First-principles data

Sc4NiCu3 (P4/mmm) by PET-OMat-S (machine-learned potential) => VRH shear modulus G 35.73 GPa, Hill-averaged Young's modulus 94.82 GPa, stiffness matrix element C11 123.9 GPa, stiffness matrix element C12 74.69 GPa, stiffness matrix element C13 76.13 GPa, stiffness matrix element C33 119.9 GPa
Pd7Au5 (C2/m), (100) surface plane, 19.2 Å film by r²SCAN => mean distance to the closest neighbouring atom 2.795 Å, vertical distance between the film's topmost and bottommost nuclei 17.87 Å, shortest interatomic contact 2.777 Å